{"formula": "hydroxyl-terminated α-Al₂O₃(0001), 15.3 bridging OH per nm²", "case": "reaction O-H* + Ir(acac)3 → O-Ir(acac)2* + Hacac (first ligand exchange), in-plane supercell area 1.37 nm²", "xc": "r2SCAN+rVV10", "remark": "crowded by its periodic images", "transition-state interatomic distance of the H–O bond made in the reaction [angstrom]": 1.00, "transition-state interatomic distance of the Ir–O bond made in the reaction [angstrom]": 2.11, "transition-state interatomic distance of the O–H bond broken in the reaction [angstrom]": 1.98, "TS bond length of the shorter of the two Ir–O bonds that are cleaved [angstrom]": 2.00, "transition-state interatomic distance of the Ir–O bond broken in the reaction, larger of two values [angstrom]": 4.09, "lower limit of the transition-state imaginary frequency [cm-1]": 44}
{"formula": "model native oxide of W: a-WO₃, 4.1 OH nm⁻²", "case": "reaction C2H5O* → C2H4 + O* + H* at a full inhibitor layer of ethanol (bound by EtOH + OH* → C2H5O* + H2O; 3.4 per nm²), in-plane cell area 1.46 nm²", "xc": "r2SCAN+rVV10", "remark": "may be too low, as electrons probably enter the slab's coarsely sampled conduction band; one patch of a glass that a learned potential made", "dTS(H–O) of the bond formed in the reaction [angstrom]": 1.37, "O–C separation at the saddle point for the bond that breaks [angstrom]": 2.11, "C–H separation at the saddle point for the bond that breaks [angstrom]": 1.26, "lower limit of the transition-state imaginary frequency [cm-1]": 712}
{"formula": "a-HfO₂ (6.7 OH/nm²)", "case": "reaction OH* + iPrOH → OiPr* + H2O (iPrOH = isopropanol), in-plane cell area 1.19 nm²", "xc": "r2SCAN+rVV10", "remark": "one patch of a glass that a learned potential made", "dTS(H–O) of the bond formed in the reaction [angstrom]": 1.24, "dTS(Hf–O) of the bond formed in the reaction [angstrom]": 2.21, "O–H separation at the saddle point for the bond that breaks [angstrom]": 1.18, "Hf–O separation at the saddle point for the bond that breaks [angstrom]": 2.32, "lower limit of the transition-state imaginary frequency [cm-1]": 594, "ZPE contribution to the energy of the transition state measured from the separated reactants [eV]": -0.07}
{"formula": "hydroxylated monoclinic ZrO2(-111), with 4.5 bridging OH per nm², carrying the product of O-H* + RuO4 → O-RuO3(OH)*", "case": "reaction RuO3(OH)* + H2 → RuHO3* + H2O, in-plane cell area 1.33 nm²", "xc": "r2SCAN+rVV10", "dTS(H–O) of the bond formed in the reaction [angstrom]": 1.41, "dTS(Ru–H) of the bond formed in the reaction [angstrom]": 2.02, "interatomic H–H distance at the TS for a bond that breaks [angstrom]": 0.85, "lower limit of the transition-state imaginary frequency [cm-1]": 363}
{"formula": "alpha-cristobalite SiO₂ (101) surface, single silanol coverage 4.9 /nm²", "case": "reaction O-Hf(OiPr)3* + H2O → O-Hf(OH)(OiPr)2* + iPrOH (co-reactant's ligand exchange; following O-H* + Hf(OiPr)4 → O-Hf(OiPr)3* + iPrOH; the grafted Hf is bonded to one O and one OH of the surface), in-plane supercell area 1.63 nm²", "xc": "r2SCAN+rVV10", "remark": "the reference surface relaxed to a lower form", "transition-state interatomic distance of the H–O bond made in the reaction [angstrom]": 1.20, "transition-state interatomic distance of the Hf–O bond made in the reaction [angstrom]": 2.19, "transition-state interatomic distance of the O–H bond broken in the reaction [angstrom]": 1.23, "transition-state interatomic distance of the Hf–O bond broken in the reaction [angstrom]": 2.27, "lower limit of the transition-state imaginary frequency [cm-1]": 683}
{"formula": "bare W(110)", "case": "reaction C4H10O3P* + H2O → BuPO3H2 + OH* at a full inhibitor layer of butylphosphonic acid (bound by BuPO3H2 → PC4H10O3* + ½ H2; 5.4 per nm²), 1.48 nm² cell", "xc": "r2SCAN+rVV10", "dTS(H–O) of the bond formed in the reaction [angstrom]": 1.06, "O–H separation at the saddle point for the bond that breaks [angstrom]": 1.47, "shorter of the two scissile oxygen–tungsten bond distances at the transition state [angstrom]": 2.18, "oxygen–tungsten distance in the transition state for the longer of the two such bonds broken in the reaction [angstrom]": 2.47, "lower limit of the transition-state imaginary frequency [cm-1]": 231, "ZPE contribution to the energy of the transition state measured from the separated reactants [eV]": 0.06}
{"formula": "TiN(111), with a full layer of O in the places of the next N, and H on one O in three", "case": "reaction OH* + Hacac → acac* + H2O (Hacac = acetylacetone (enol)), 0.93 nm² cell", "xc": "r2SCAN+rVV10", "dTS(H–O) of the bond formed in the reaction [angstrom]": 0.98, "dTS(Ti–O) of the bond formed in the reaction [angstrom]": 2.05, "O–H separation at the saddle point for the bond that breaks [angstrom]": 1.75, "smallest of the 3 scissile titanium–oxygen bond distances at the transition state [angstrom]": 2.23, "longest titanium–oxygen distance in the transition state among the 3 such bonds broken in the reaction [angstrom]": 3.73, "lower limit of the transition-state imaginary frequency [cm-1]": 258}
{"formula": "Si0.5Ge0.5(100), with OH on each dimer's Si and H on its Ge, on alternate sides of the row", "case": "reaction OH* + aniline → NHPh* + H2O, in-plane cell area 1.22 nm²", "xc": "r2SCAN+rVV10", "remark": "one random arrangement of the alloy", "dTS(H–O) of the bond formed in the reaction [angstrom]": 1.48, "dTS(Si–N) of the bond formed in the reaction [angstrom]": 1.93, "N–H separation at the saddle point for the bond that breaks [angstrom]": 1.11, "Si–O separation at the saddle point for the bond that breaks [angstrom]": 2.30, "lower limit of the transition-state imaginary frequency [cm-1]": 319}
{"formula": "bare Mo(110)", "case": "reaction H2O → OH* + H* (dissociative adsorption), 1.12 nm² cell", "xc": "r2SCAN+rVV10", "transition-state interatomic distance of the H–O bond broken in the reaction [angstrom]": 1.19, "lower limit of the transition-state imaginary frequency [cm-1]": 1191}
{"formula": "Cu₂O(100) slab with 5.6 bridge-bonded OH per nm² (native Cu oxide model)", "case": "reaction butanal → C4H7O* + H* (as an enolate), in-plane cell area 1.43 nm²", "xc": "r2SCAN+rVV10", "dTS(H–O) of the bond formed in the reaction [angstrom]": 1.02, "dTS(O–Cu) of the bond formed in the reaction [angstrom]": 2.02, "C–H separation at the saddle point for the bond that breaks [angstrom]": 1.83, "lower limit of the transition-state imaginary frequency [cm-1]": 114}
{"formula": "2×1-reconstructed Si(100) with both atoms of each dimer terminated by one H apiece", "case": "reaction Si-H* + HfCp(OMe)3 → Si-Hf(C5H5)(OMe)2* + MeOH (HfCp(OMe)3 = (cyclopentadienyl)trimethoxohafnium), in-plane cell area 1.18 nm²", "xc": "r2SCAN+rVV10", "dTS(H–O) of the bond formed in the reaction [angstrom]": 1.08, "dTS(Hf–Si) of the bond formed in the reaction [angstrom]": 3.76, "Si–H separation at the saddle point for the bond that breaks [angstrom]": 2.02, "lower limit of the transition-state imaginary frequency [cm-1]": 61}
{"formula": "pristine Ru(0001)", "case": "reaction CHO2* + H2O → HCOOH + OH* at a full inhibitor layer of HCOOH (bound by HCOOH → CHO2* + ½ H2; 7.6 per nm²), in-plane cell area 1.57 nm²", "xc": "r2SCAN+rVV10", "dTS(H–O) of the bond formed in the reaction [angstrom]": 1.02, "O–H separation at the saddle point for the bond that breaks [angstrom]": 1.85, "shorter of the two scissile oxygen–ruthenium bond distances at the transition state [angstrom]": 2.14, "oxygen–ruthenium distance in the transition state for the longer of the two such bonds broken in the reaction [angstrom]": 2.23, "lower limit of the transition-state imaginary frequency [cm-1]": 416, "ZPE contribution to the energy of the transition state measured from the separated reactants [eV]": 0.06}